Computed values

[DFT-r2SCAN] orthorhombic Ni2YC2 (Pmc21): ΔH_f = -0.09 eV/atom
[DFT-r2SCAN] monoclinic RhF2 (P21/c): ΔH_f = -1.39 eV/atom
[r²SCAN+U] Li2Zn6MnFeO8(CO3)2 (P1): ΔH_f = -1.78 eV/atom
[r²SCANh] orthorhombic Ti2ON2 (Ibca): ΔH_f = -2.16 eV/atom
[r²SCAN+rVV10] tetragonal AuCuFe2P2 (P4mm): ΔH_f = -0.10 eV/atom
[DFT-r2SCAN] trigonal AlHfC (P3): ΔH_f = -0.70 eV/atom
[DFT-r2SCAN] monoclinic Ta2Zr3Nd (P21/m): ΔH_f = 0.07 eV/atom
[DFT-PBEsol] Li6Ni2CuN3 (R-3): ΔH_f = -0.36 eV/atom
[DFT-HSE06] Li2PO3F (Pnma): ΔH_f = -2.48 eV/atom
[r²SCAN+U] Cu3O4 (I41/amd): ΔH_f = -0.58 eV/atom
[vdW-DF3-opt2] rhombohedral YRb2SbS4 (R-3m): ΔH_f = -1.38 eV/atom
[r²SCAN+U] NiMn2TeO6 (R3): ΔH_f = -1.62 eV/atom
[r²SCAN+U] monoclinic MnCu3O4 (Cc): ΔH_f = -1.05 eV/atom
[DFT-r2SCAN] CrAuAl2 (Fm-3m): ΔH_f = -0.16 eV/atom
[r²SCAN+rVV10] NbPTe3Se (P1): ΔH_f = -0.37 eV/atom
[r²SCAN+rVV10] orthorhombic FeY2S5 (Pnnm): ΔH_f = -1.61 eV/atom
[r²SCAN+rVV10] triclinic Cu5YS4 (P-1): ΔH_f = -0.74 eV/atom
[DFT-r2SCAN] orthorhombic Mo2MgB2 (Cmmm): ΔH_f = -0.27 eV/atom
[DFT-r2SCAN] monoclinic Zr3Ca5Ge6SiTeO28 (Pm): ΔH_f = -2.64 eV/atom
[DFT-r2SCAN] trigonal Ni9Ba (P-3): ΔH_f = 0.03 eV/atom
[r²SCAN+rVV10] P2Se5 (P-1), no spin: ΔH_f = 0.01 eV/atom
[r²SCAN+U+rVV10] rhombohedral Tc3ScCu3YO12 (R-3): ΔH_f = -2.02 eV/atom
[r²SCAN+rVV10] orthorhombic SnFeNiMgSe4 (Pmmn): ΔH_f = -0.61 eV/atom
[DFT-r2SCAN] orthorhombic V4Si (Cmmm): ΔH_f = -0.37 eV/atom
[DFT-r2SCAN] Mn4Fe3Se8 (P-3m1): ΔH_f = -0.64 eV/atom
[r²SCAN+rVV10] orthorhombic Rb2NH2Cl (Pnma): ΔH_f = -1.03 eV/atom
[DFT-r2SCAN] orthorhombic SmAsS (Pnma): ΔH_f = -1.82 eV/atom
[r²SCAN+U] monoclinic InFeNiO4 (P21/m): ΔH_f = -1.60 eV/atom
[DFT-r2SCAN] orthorhombic MoLa2O5 (Pnma): ΔH_f = -3.08 eV/atom
[DFT-r2SCAN] orthorhombic HfY2Si (Pbcm): ΔH_f = -0.49 eV/atom
[DFT-r2SCAN] Hf4Fe7Co (P-62m): ΔH_f = -0.25 eV/atom
[r²SCAN+U+rVV10] monoclinic FeCoHoCl7 (C2/m): ΔH_f = -1.71 eV/atom